{"formula": "TiSi2", "sg": "Fddd", "case": "chlorine interstitial defect, Cl kicks out one Si and occupies its site, Cl2 partial pressure of 1 bar, neglecting compound formation", "xc": "PBEsol on rescaled r²SCAN geometries", "remark": "not checked against measurements", "common logarithm of the equilibrium Cl-to-host atom ratio in solid solution at 100 °C": -52.6, "common logarithm of the equilibrium Cl-to-host atom ratio in solid solution at 400 °C": -31.2, "common logarithm of the equilibrium Cl-to-host atom ratio in solid solution at 800 °C": -21.2}
{"formula": "bare Co(0001)", "case": "reaction Hf(NMe2)4 → Hf(NMe2)3* + NMe2* (Hf(NMe2)4 = tetrakis(dimethylamido)hafnium) at a full inhibitor layer of acetylacetone (enol) (bound by Hacac → C5H7O2* + ½ H2; 2.7 per nm²), 1.47 nm² cell, gas at 10 Pa", "xc": "transition-state theory on rev-vdW-DF2//r²SCAN+rVV10", "remark": "not checked against measurements; a structure isn't fully relaxed; from a constrained structure, not a true saddle; with estimated vibrations", "decadic logarithm of the rate coefficient in s⁻¹ for reaction out of the adsorbed state at 250 °C": -26.4}
{"formula": "intermediate of the gas-phase ligand exchange Ni(acac)2 + AlH3 → NiH(acac) + AlH2(acac)", "case": "triplet, with both the old and the new bonds; acac: acetylacetonate", "xc": "ωB97X-D3(BJ)", "Ni–O distance (bond broken in the reaction) [Å]": 2.03, "Ni-O Mayer bond order (bond broken by the reaction)": 0.63, "Al–H distance (bond broken in the reaction) [Å]": 1.69, "Al-H Mayer bond order (bond broken by the reaction)": 0.60, "Ni–H distance (bond formed in the reaction) [Å]": 1.76, "Ni–H Mayer BO (bond made in the reaction)": 0.39}
{"formula": "gas-phase reaction YCl2(NEtMe) → YCl2 + NEtMe", "xc": "PBE0-D3(BJ)", "d_reactant(Y-N), leaving ligand [Å]": 2.100, "sum of Wiberg-Mayer bond orders to the leaving ligand": 1.00, "compliance-based force constant of the bond that breaks [N/m]": 260, "net Bader charge on the leaving group in the reactant [e]": -0.61, "electronic dissociation energy to unrelaxed fragments [kJ/mol]": 369}
{"formula": "one nickel atom on an unsupported 1T-phase SnS2 monolayer with one sulfur vacancy on the upper side", "case": "adsorbed from below", "xc": "r²SCAN+rVV10", "remark": "this method missed its lab check", "z − z_mid, with z_mid the mid-plane of the sheet [Å]": -1.82}
{"formula": "bare Al(111) facet", "case": "reaction MoO2Cl2 → MoO2Cl* + Cl* (dissociative adsorption), surface supercell of 1.10 nm²", "xc": "RPBE//r²SCAN+rVV10", "remark": "not checked against measurements; a structure isn't fully relaxed", "reaction energy ΔE, separated reactants → product [eV]": -0.85}
{"formula": "NbN", "sg": "P-6m2", "case": "W_i migration", "xc": "optB86b-vdW on r²SCAN geometries", "remark": "not checked against measurements; a lower path may be missing", "migration barrier E_m (∥ [001]) [eV]": 2.10, "barrier to long-range 3D migration [eV]": 2.55, "dissolution energy of W at the rate-limiting saddle point (reference: bulk tungsten) [eV]": 14.35}
{"formula": "HNMe2 adsorbed on fluorinated β-Ga2O3(010), with 2.9 terminal F and 8.7 bridging F per nm²", "case": "adsorbed without dissociation, 0.73/nm²", "xc": "r²SCAN+rVV10", "remark": "the surface is metastable, as it has a lower form", "shortest bond length between an N atom of the adsorbate and an Ga atom of the surface [Å]": 2.03, "shortest H···F hydrogen-bond distance (adsorbate N-H donor) [Å]": 1.90, "largest Δd(C-N) on adsorption [Å]": 0.038, "largest Δd(C-H) on adsorption [Å]": -0.012, "largest Δd(N-H) on adsorption [Å]": 0.012}
{"formula": "Cu2O(100) with 5.6 bridging OH per nm² (a model of copper's native oxide), carrying the product of Ru(EtCp)2 → C14H17Ru* + H* (by C-H scission, and then H2O leaves to the gas, taking the surface's OH with it)", "case": "H2 adsorbed, supercell area of 1.43 nm²", "xc": "transition-state theory on optB88-vdW//r²SCAN+rVV10", "remark": "not checked against measurements; the precursor's own reaction is doubtful; the reference surface relaxed to a lower form", "decadic logarithm of the molecular desorption rate constant in s⁻¹ at 150 °C": 12.7, "decadic logarithm of the molecular desorption rate constant in s⁻¹ at 250 °C": 12.8, "decadic logarithm of the molecular desorption rate constant in s⁻¹ at 350 °C": 12.8, "decadic logarithm of the molecular desorption rate constant in s⁻¹ at 450 °C": 12.8}
{"formula": "In-Zn-O in the amorphous phase (In:Zn at. ratio 1:5)", "case": "O atom (bonded to 1 In and 3 Zn; 3.80 Å from the defect) at interstitial H (charge +1; as a hydroxyl; nearest metals Zn at 2.3 Å, Zn at 2.4 Å, Zn at 2.4 Å, Zn at 2.5 Å and Zn at 2.9 Å)", "xc": "HSE06 on r²SCAN geometries", "remark": "such values missed their lab check; a learned potential made the glass; includes a lasting rearrangement of the glass", "¹⁷O quadrupole coupling constant (C_Q) [MHz]": -1.55}
{"formula": "H/AlN(0001)", "case": "reaction GaCl3(g) + H* → GaCl2* + HCl(g) (exchange with a surface group; the molecule's Cl atom bonds to the surface group's H atom, and the rest of the molecule stays on the surface) at a surface Al atom, H-covered to 0.75 monolayer, 1.00 nm² periodic surface cell", "xc": "HSE06-D3(BJ)//r²SCAN+rVV10", "remark": "not checked against measurements; other bonds change too", "reverse barrier height with respect to the products in their adsorbed state [eV]": 1.36}
{"formula": "β-Si3N4(0001) with 6.0 NH2 and 6.0 NH per nm²", "case": "band of the rock of CH3 bonded to Si (the 3rd highest in wavenumber of 4 such; one mode per cell) at the reacting site after the step N-H* + SiMe3(NMe2) → N-SiMe2(NMe2)* + CH4, 1.5 nm² cell", "xc": "GGA-PBEsol", "remark": "not checked against measurements; the product may have lower forms; rough, from few k-points", "total in-plane IR intensity per cell (both components added) [km/mol]": 0.8}